crystal & space group & system & method & result & observed \\
\hline
LuSF & R$\bar{3}$m & shear strain of +2.25% between the [0001] and [11$\bar{2}$0] directions & DFT-r2SCAN & lowest zone-center optical phonon frequency (negative if imaginary) 44.25 1/cm; average ε$_{∞}$ 4.600; zero-frequency electronic refractive index (directional average) 2.145 & - \\
Pt$_{4}$Ni$_{3}$PdAu$_{4}$In$_{4}$ & I4mm & - & PET-OMat-S (machine-learned potential) & lowest zone-center optical phonon frequency (negative if imaginary) 46.85 1/cm & - \\
Mo$_{3}$Rh & Pm$\bar{3}$n & - & DFT-PBEsol & lowest zone-center optical phonon frequency (negative if imaginary) 102.9 1/cm & - \\
Co$_{3}$Ni$_{2}$ & P$\bar{3}$m1 & - & EAM (force field) & lowest zone-center optical phonon frequency (negative if imaginary) 41.73 1/cm & - \\
Na$_{2}$FeH$_{4}$ & I4/mmm & - & DFT-PBEsol & lowest zone-center optical phonon frequency (negative if imaginary) 172.8 1/cm & - \\
Ru2RhCo4Ni & P4/mmm & - & MACE-MPA-0 (machine-learned potential) & lowest zone-center optical phonon frequency (negative if imaginary) 115.8 1/cm & - \\
caesium hexafluoroplatinate(IV) & Fm$\bar{3}$m & - & DFT-PBEsol & lowest zone-center optical phonon frequency (negative if imaginary) 58.87 1/cm; average ε$_{∞}$ 2.344; zero-frequency electronic refractive index (directional average) 1.531; birefringence n$_{∥}$ − n$_{⊥}$ relative to the optic axis 0.000 & Cs2PtF6 (P-3m1): refractive index 1.542 (single crystal, least principal value) \\
Mg4ZnS4Se & P1 & - & PET-OMat-S (machine-learned potential) & lowest zone-center optical phonon frequency (negative if imaginary) 96.60 1/cm & - \\